Compound; Case; Functional; Remark; Electronic reaction energy [eV]; Reaction free energy with each gas at 1 bar (200 °C) [eV]; Reaction free energy with each gas at 1 bar (300 °C) [eV]; Reaction free energy with each gas at 1 bar (400 °C) [eV]
reaction MoCl5(g) + 11/2 SiHCl3(g) + H2(g) → MoSi2(s) + 7/2 SiCl4(g) + 15/2 HCl(g); -; optB88-vdW//rev-vdW-DF2; this method missed its lab check, putting depositions too far uphill; 1.98; 0.13; -0.23; -0.60
reaction Sc(N(CH3)2)3(g) + SiH3N(CH3)2(g) → ScSi(s) + 4 CH3NCH2(g) + 7/2 H2(g); -; RPBE//rev-vdW-DF2; this method missed its lab check, putting depositions too far uphill; 3.61; -0.54; -1.26; -1.99
reaction Ru(hfac)2(CO)2(g) + 7/2 O2(g) → Ru(s) + 5 CF2O(g) + CO2(g) + 6 CO(g) + 2 HF(g); hfac: hexafluoroacetylacetonate; optB88-vdW//rev-vdW-DF2; this method missed its lab check, putting depositions too far uphill; -7.81; -15.94; -17.50; -19.05
reaction Co(CH2CHCH2)(CO)3(g) + 2 SiH2I2(g) → CoSi2(s) + 3/2 C2H2(g) + 3 CO(g) + 3 H2(g) + 2 I2(g); -; rev-vdW-DF2; this method missed its lab check, putting depositions too far uphill; 6.87; 2.36; 1.54; 0.73
reaction Ni(acac)2(g) + 5 Al(CH3)3(g) + 2 H2(g) → NiAl3(s) + 2 AlH2(acac)(g) + 15 CH3(g); acac: acetylacetonate; optB88-vdW//rev-vdW-DF2; this method missed its lab check, putting depositions too far uphill; 22.33; 15.19; 13.97; 12.76
reaction Rh(EtCp)(chd)(g) + 13 HCOOH(g) → Rh(s) + 26 CO(g) + 43/2 H2(g); chd: 1,3-cyclohexadiene; RPBE//rev-vdW-DF2; this method missed its lab check, putting depositions too far uphill; 27.46; -0.42; -5.07; -9.74
reaction of Ti(C₆H₆)₂(g) with SiH₄(g) to give TiSi(s), 2 C₆H₆(g) and 2 H₂(g); -; rev-vdW-DF2; this method missed its lab check, putting depositions too far uphill; -1.64; -2.78; -3.01; -3.24
the reaction Ni(Me-amd)2(g) + [Al(CH3)2Cl]2(g) → NiAl(s) + Al(Me-amd)Cl2(g) + CH3NC(CH3)NCH2(g) + 1/2 H2(g) + 4 CH3(g); Me-amd: N,N'-dimethylacetamidinate; optB88-vdW//rev-vdW-DF2; this method missed its lab check, putting depositions too far uphill; 6.22; 2.57; 1.92; 1.28